DFT results

an adsorbed H atom on Ru(0001) in the presence of preadsorbed ethylcyclopentadienyl (2.5 nm⁻²) (slab cell with a surface area of 1.59 nm²) was studied in rev-vdW-DF2 (remark: this method missed its lab check on clean surfaces; the clean surface's cell may differ in width), where its ΔΔE_ads vs. clean surface (positive = weaker binding) equals 0.08 eV.

H2 adsorbed on Mo(110) precovered with 1.1 C6H6 per nm² (1.75 nm² cell) was studied in r²SCAN+rVV10//rev-vdW-DF2 (remark: the same calculation in rev-vdW-DF2 missed its lab check on clean surfaces; it may split as it lands; the clean surface's cell may differ in width), where its ΔΔE_ads vs. clean surface (positive = weaker binding) equals 0.01 eV.